Simulation summary

ZnPd8Mg2 (Cmmm, no. 65), substitutional Cd on the Mg site, 1 in 6 | DFT-PBEsol | electronic density of states near the Fermi level (within about 0.4 eV): 0.747 states/eV per atom
cubic perovskite FeKF3 | r²SCAN+rVV10 | electronic density of states near the Fermi level (within about 0.4 eV): 0.640 states/eV per atom | spin polarization P close to the Fermi level: -100 % | maximum site-projected spin moment: 3.591 Bohr magnetons; vs experiment: ordered moment = 4.4 μB (perovskite, for Fe, neutron diffraction)
YbNi2Ge2 (I4/mmm) | hybrid DFT (HSE06) | electronic density of states near the Fermi level (within about 0.4 eV): 0.513 states/eV per atom
NiCeAs (P-6m2, no. 187) | vdW-DF-cx | electronic density of states near the Fermi level (within about 0.4 eV): 2.721 states/eV per atom | spin polarization P close to the Fermi level: 41.73 % | maximum site-projected spin moment: 0.504 Bohr magnetons